Simulation summary

At the r²SCAN+rVV10 level, initially bare rutile GeO2(110), after replacing 1.9 O per nm² by S (1.07 nm² surface cell) (remark: sensitive to the slab's thickness) shows a shift of the vacuum level from the unmodified surface, relative to the potential deep in the slab of -0.03 eV.